formula & case & method & remark & coverage-averaged adsorption energy at 10.9/nm², per adsorbate, negative when stable [eV] & coverage-averaged adsorption energy at 11.8/nm², per adsorbate, negative when stable [eV] \\
\hline
adsorbed CH3 on the (100) surface of iridium & 1.19 nm² cell & RPBE//rev-vdW-DF2 & a forced packing, past saturation & -1.20 & -0.98 \\